{"compound": "VNi6Ge6", "space_group": "P6/mmm", "method": "r²SCAN", "energy of formation [eV/atom]": -0.22}
{"compound": "Ca₂O₆SnTa", "space_group": "R3", "method": "MACE-MPA-0 (machine-learned potential)", "energy of formation [eV/atom]": -2.74}
{"compound": "Al₄CoIr₅", "space_group": "P4/mmm", "method": "OFR2", "remark": "doubtful: it includes the strain energy of another functional's geometry", "energy of formation [eV/atom]": -0.72}
{"compound": "Co₆NiTa₂V₂", "space_group": "P3m1", "method": "MACE-MPA-0 (machine-learned potential)", "energy of formation [eV/atom]": -0.09}
{"compound": "CuLi₂PS₄", "space_group": "Pc", "method": "PET-MAD-S 1.6 (machine-learned potential)", "energy of formation [eV/atom]": -0.88}
{"compound": "IrMnNiTa", "space_group": "Pmmm", "method": "PET-OMat-S (machine-learned potential)", "energy of formation [eV/atom]": -0.40}
{"compound": "AuTaF6", "space_group": "P42/mcm", "method": "PET-MAD-S 1.6 (machine-learned potential)", "energy of formation [eV/atom]": -2.72}
{"compound": "O₅PbSr₄", "space_group": "I4/mmm", "method": "LAK", "remark": "doubtful: it includes the strain energy of another functional's geometry", "energy of formation [eV/atom]": -2.67}